{"compound": "intermetallic YPd3", "space_group": "P63/mmc, hexagonal", "method": "DFT-r2SCAN", "interband ε2 (3 eV)": 20, "interband ε2 (5 eV)": 7.7}